Cu2AgPd3 in P-3m1 was studied in HSEsol+SOC, where its mean density of states in a window of roughly ±0.2 eV centred on EF equals 0.328 states/eV per atom.